Simulation summary

V [Im-3m] by LDA → bulk modulus K 209 GPa [expt.: bulk modulus 155.57 GPa (cubic, 298 K)]